Compound, Symmetry, System, Functional, Remark, Result
ordered PtCd0.5Zn0.5, No. 123, -, RPBE + Boltzmann transport, the same calculation in r2SCAN missed its lab check, phonon-limited resistivity at 673 K (along a) 10.7 μΩ cm; phonon-limited resistivity at 673 K (along c) 7.18 μΩ cm; phonon-limited resistivity at 673 K (averaged over directions) 9.18 μΩ cm
Ni2Si, Pnma, -, RPBE + Boltzmann transport, the same calculation in r2SCAN missed its lab check, phonon-limited resistivity at 673 K (along a) 44.9 μΩ cm; phonon-limited resistivity at 673 K (along b) 41.2 μΩ cm; phonon-limited resistivity at 673 K (along c) 49.5 μΩ cm; phonon-limited resistivity at 673 K (averaged over directions) 44.9 μΩ cm
hcp rhenium, No. 194, -, r²SCAN + SOC + Boltzmann transport, the phonons aren't converged; the lattice has imaginary phonons at 295 K in one or more functionals, phonon-limited resistivity at 673 K (along a) 42.1 μΩ cm; phonon-limited resistivity at 673 K (along c) 33.8 μΩ cm; phonon-limited resistivity at 673 K (averaged over directions) 38.9 μΩ cm
D022 NbPd3, I4/mmm, -, PBEsol + Boltzmann transport, the same calculation in r2SCAN missed its lab check, phonon-limited resistivity at 673 K (along a) 25.1 μΩ cm; phonon-limited resistivity at 673 K (along c) 42.4 μΩ cm; phonon-limited resistivity at 673 K (averaged over directions) 29.0 μΩ cm
Au5Sr, No. 191, -, RPBE + Boltzmann transport, the same calculation in r2SCAN missed its lab check, phonon-limited resistivity at 673 K (along a) 54.1 μΩ cm; phonon-limited resistivity at 673 K (along c) 21.1 μΩ cm; phonon-limited resistivity at 673 K (averaged over directions) 35.5 μΩ cm
tantalum monoboride (TaB), No. 63, -, PBEsol + Boltzmann transport, the same calculation in r2SCAN missed its lab check, phonon-limited resistivity at 673 K (along a) 28.9 μΩ cm; phonon-limited resistivity at 673 K (along b) 20.4 μΩ cm; phonon-limited resistivity at 673 K (along c) 19.4 μΩ cm; phonon-limited resistivity at 673 K (averaged over directions) 22.2 μΩ cm
CaAl4, No. 139, -, r²SCAN + Boltzmann transport, this method missed its lab check, phonon-limited resistivity at 673 K (along a) 43.0 μΩ cm; phonon-limited resistivity at 673 K (along c) 108 μΩ cm; phonon-limited resistivity at 673 K (averaged over directions) 53.8 μΩ cm
Sm-type elemental lithium, -, -, r²SCAN + Boltzmann transport, -, phonon-limited resistivity at 673 K (along a) 21.7 μΩ cm; phonon-limited resistivity at 673 K (along c) 20.6 μΩ cm; phonon-limited resistivity at 673 K (averaged over directions) 21.3 μΩ cm
NiAs-type nickel bismuthide, No. 194, -, r²SCAN + Boltzmann transport, this method missed its lab check, phonon-limited resistivity at 673 K (along a) 21.3 μΩ cm; phonon-limited resistivity at 673 K (along c) 29.1 μΩ cm; phonon-limited resistivity at 673 K (averaged over directions) 23.4 μΩ cm
theta-copper dialuminide, -, -, PBEsol + Boltzmann transport, the same calculation in r2SCAN missed its lab check, phonon-limited resistivity at 673 K (along a) 12.4 μΩ cm; phonon-limited resistivity at 673 K (along c) 11.9 μΩ cm; phonon-limited resistivity at 673 K (averaged over directions) 12.2 μΩ cm
L10 ZnPd, No. 123, -, PBEsol + Boltzmann transport, the same calculation in r2SCAN missed its lab check, phonon-limited resistivity at 673 K (along a) 10.9 μΩ cm; phonon-limited resistivity at 673 K (along c) 5.76 μΩ cm; phonon-limited resistivity at 673 K (averaged over directions) 8.41 μΩ cm
C54 titanium digermanide, No. 70, "cell axes in order of increasing length a, b, c", PBEsol + Boltzmann transport, the same calculation in r2SCAN missed its lab check, phonon-limited resistivity at 673 K (along a) 29.7 μΩ cm; phonon-limited resistivity at 673 K (along b) 34.7 μΩ cm; phonon-limited resistivity at 673 K (along c) 31.7 μΩ cm; phonon-limited resistivity at 673 K (averaged over directions) 31.9 μΩ cm